First-principles data

We ran r2SCAN+rVV10 on the (11-1) facet of Ag2Ga2SeTe3 (C2, No. 5) (terminated by Te over AgGa, from the bulk band edges) and found that its ionisation energy is 5.3 eV.
We ran r2SCAN on the (001) facet of Ca5InPd2 (I4/mcm, No. 140) (terminated by In over 2 Ca and, on the other side, terminated by 2 Ca over CaPd2) and found that its average surface formation energy is 0.79 J m⁻² and its average isotropic surface stress (positive = tensile) is -0.1 N/m.